Relaxed structures from a DFT study of these cases:
- a layer of atomic F on the Al/Ru-terminated RuAl(110) surface; 10.5 F atoms/nm²
- subsurface interstitial F under the Al/Ru-terminated RuAl(110) surface

They can include metastable forms, forms that only their symmetry keeps from distorting, and reference structures, such as a clean host or a free molecule. Many lattices were held, and may come from another functional. Learned potentials proposed many of the starting structures, and made any amorphous part.

A slab (36 Al, 8 F and 36 Ru atoms), relaxed in rev-vdW-DF2 with the first 24 atoms held:
80
Lattice="8.9748 0 0 -2.9916 8.4615 0 0 0 24.1" pbc="T T F"
Ru 4.487 0 5.5
Al 1.994 0.705 5.5
Ru -0.499 1.41 5.5
Al 5.983 2.115 5.5
Ru 3.49 2.821 5.5
Al 0.997 3.526 5.5
Ru -1.496 4.231 5.5
Al 4.986 4.936 5.5
Ru 2.493 5.641 5.5
Al 0 6.346 5.5
Ru -2.493 7.051 5.5
Al 3.989 7.756 5.5
Al 0 0 7.615
Ru 6.482 0.705 7.615
Al 3.989 1.41 7.615
Ru 1.496 2.115 7.615
Al -0.997 2.821 7.615
Ru 5.485 3.526 7.615
Al 2.992 4.231 7.615
Ru 0.499 4.936 7.615
Al -1.994 5.641 7.615
Ru 4.487 6.346 7.615
Al 1.994 7.051 7.615
Ru -0.499 7.756 7.615
Ru 4.475 0.052 9.715
Al 1.977 0.7 9.721
Ru -0.492 1.406 9.744
Al 6.015 2.128 9.714
Ru 3.516 2.78 9.718
Al 1.022 3.494 9.679
Al 4.994 4.92 9.703
Ru 2.492 5.636 9.732
Al -0.001 6.385 9.68
Al 3.977 7.773 9.692
Ru -1.485 4.236 9.757
Ru 6.475 7.053 9.752
Ru 0.378 4.884 11.72
Ru 6.496 0.7 11.839
Al 3.071 4.099 11.778
Ru 4.535 6.389 11.799
Al 1.958 7.195 11.759
Ru -0.495 7.743 11.843
Al 0.025 0.031 11.909
Ru 1.502 2.142 11.851
Al 7.965 2.781 11.902
Ru 5.49 3.522 11.851
Al 6.957 5.648 11.903
Al 3.996 1.409 11.967
F 2.267 5.562 12.787
Al 2.033 0.719 13.866
Al 5.975 2.042 13.89
Al 0.964 3.505 13.901
Al 5.052 4.989 13.863
Al -0.124 6.291 13.866
Al 4.108 7.862 13.917
Ru -0.448 1.439 14.124
Ru 7.472 4.178 14.109
Ru 6.464 7.064 14.124
Ru 1.566 8.301 14.148
Ru 3.493 2.945 14.226
Ru 2.66 5.866 14.863
Ru 1.526 2.056 15.929
Ru 5.542 3.559 15.852
Ru 0.765 5.012 15.911
Ru -0.257 7.816 15.881
Ru 6.424 0.73 15.995
Ru 4.544 6.182 16.119
Al -1.762 5.687 16.217
Al 4.059 1.457 16.29
Al 5.957 8.344 16.3
Al -0.896 2.879 16.385
Al 2.971 4.01 16.852
Al 2.026 7.271 17.041
F -1.285 4.413 17.507
F 6.467 6.779 17.509
F 0.72 0.844 17.597
F 7.375 1.878 17.682
F 3.598 2.53 17.794
F 3.693 5.173 17.967
F 1.875 7.214 18.712

A slab (36 Al, 8 F and 36 Ru atoms), relaxed in rev-vdW-DF2 with the first 24 atoms held:
80
Lattice="8.9748 0 0 -2.9916 8.4615 0 0 0 24.1" pbc="T T F"
Ru 4.487 0 5.5
Al 1.994 0.705 5.5
Ru -0.499 1.41 5.5
Al 5.983 2.115 5.5
Ru 3.49 2.821 5.5
Al 0.997 3.526 5.5
Ru -1.496 4.231 5.5
Al 4.986 4.936 5.5
Ru 2.493 5.641 5.5
Al 0 6.346 5.5
Ru -2.493 7.051 5.5
Al 3.989 7.756 5.5
Al 0 0 7.615
Ru 6.482 0.705 7.615
Al 3.989 1.41 7.615
Ru 1.496 2.115 7.615
Al -0.997 2.821 7.615
Ru 5.485 3.526 7.615
Al 2.992 4.231 7.615
Ru 0.499 4.936 7.615
Al -1.994 5.641 7.615
Ru 4.487 6.346 7.615
Al 1.994 7.051 7.615
Ru -0.499 7.756 7.615
Al 1.989 0.696 9.722
Ru -0.499 1.41 9.748
Al 5.992 2.118 9.715
Ru 3.491 2.819 9.696
Al 1.004 3.507 9.684
Ru -1.496 4.23 9.739
Al 4.991 4.918 9.684
Al -0.012 6.372 9.701
Ru -2.493 7.053 9.744
Al 3.982 7.78 9.7
Ru 1.498 8.46 9.699
Ru 2.488 5.644 9.762
Al 3.992 1.403 11.729
Ru 1.5 2.136 11.836
Ru 5.475 3.547 11.837
Al 3.006 4.2 11.804
Ru 0.456 4.909 11.768
Ru 4.526 6.343 11.773
Al 1.992 7.091 11.817
Al 0.012 0.022 11.895
Ru 6.463 0.716 11.868
Al 7.96 2.814 11.902
Al -1.983 5.644 11.916
Ru -0.479 7.757 11.877
F 2.064 6.419 13.762
Al 4.061 7.741 13.781
Al 1.826 0.73 13.919
Al 6.092 2.277 13.945
Al 0.949 3.5 13.854
Al 5.012 4.935 13.893
Al 0.078 6.296 13.878
Ru 3.54 2.677 13.954
Ru 4.367 0.34 14.119
Ru 8.454 1.447 14.131
Ru 6.477 7.031 14.101
Ru -1.468 4.298 14.189
Ru 2.727 4.698 15.436
Ru 6.313 0.438 15.771
Ru -0.257 7.772 15.798
Ru 1.891 2.34 15.993
Ru 5.03 3.479 16.031
Ru 0.427 4.869 16.028
Ru 4.285 6.434 15.959
Al 0.107 0.056 16.21
Al 8.02 2.686 16.316
Al 6.702 5.701 16.379
Al 4.044 1.236 16.815
Al 1.906 7.043 17.091
F -0.032 1.424 17.477
F 6.679 2.708 17.463
F -2.108 7.418 17.459
F -1.215 5.076 17.648
Al 3.65 4.817 17.861
F 4.485 0.104 18.234
F 2.293 5.938 18.517
F 4.069 4.052 19.287

A slab (36 Al, 8 F and 36 Ru atoms), relaxed in rev-vdW-DF2 with the first 24 atoms held:
80
Lattice="8.9748 0 0 -2.9916 8.4615 0 0 0 24.1" pbc="T T F"
Ru 4.487 0 5.5
Al 1.994 0.705 5.5
Ru -0.499 1.41 5.5
Al 5.983 2.115 5.5
Ru 3.49 2.821 5.5
Al 0.997 3.526 5.5
Ru -1.496 4.231 5.5
Al 4.986 4.936 5.5
Ru 2.493 5.641 5.5
Al 0 6.346 5.5
Ru -2.493 7.051 5.5
Al 3.989 7.756 5.5
Al 0 0 7.615
Ru 6.482 0.705 7.615
Al 3.989 1.41 7.615
Ru 1.496 2.115 7.615
Al -0.997 2.821 7.615
Ru 5.485 3.526 7.615
Al 2.992 4.231 7.615
Ru 0.499 4.936 7.615
Al -1.994 5.641 7.615
Ru 4.487 6.346 7.615
Al 1.994 7.051 7.615
Ru -0.499 7.756 7.615
Ru 4.491 0 9.7
Al 2.005 0.682 9.692
Ru -0.493 1.41 9.749
Al 5.996 2.096 9.702
Al 0.994 3.534 9.681
Ru -1.496 4.233 9.738
Al 4.977 4.949 9.693
Ru 2.49 5.648 9.697
Al -0.013 6.352 9.715
Ru 6.479 7.052 9.744
Al 3.998 7.766 9.721
Ru 3.49 2.811 9.767
Al 1.986 7.062 11.743
Al 4.034 1.361 11.821
Ru 1.447 2.092 11.768
Ru 5.521 3.542 11.792
Al 2.985 4.273 11.796
Ru 0.519 4.916 11.808
Ru 4.48 6.33 11.844
Ru 6.472 0.703 11.876
Al 7.975 2.807 11.901
Al -1.988 5.658 11.879
Ru -0.496 7.779 11.86
Al 5.973 8.443 11.906
F 3.485 2 13.583
Al 2.005 0.737 13.927
Al 6.016 2.13 13.902
Al 0.965 3.53 13.852
Al 5.009 4.917 13.875
Al -0.103 6.223 13.854
Al 4.151 7.777 13.934
Ru 2.474 5.769 13.998
Ru -0.445 1.423 14.134
Ru 7.46 4.199 14.078
Ru -2.458 7.05 14.073
Ru 1.619 8.108 14.112
Ru 2.967 3.853 15.654
Ru -0.278 7.781 15.837
Ru 6.227 0.668 15.906
Ru 5.287 3.486 15.938
Ru 0.661 4.941 15.908
Ru 4.334 6.201 15.957
Ru 1.426 2.105 16.051
Al -1.008 2.918 16.239
Al 6.884 5.606 16.205
Al 5.833 8.246 16.299
Al 3.878 1.411 16.434
Al 2.01 7.066 16.655
F -1.059 4.607 17.413
F -1.935 7.02 17.386
F 6.976 2.201 17.51
F 0.26 0.913 17.598
Al 3.231 4.713 18.047
F 4.623 5.72 18.298
F 2.047 6.117 18.27
F 2.917 3.587 19.238
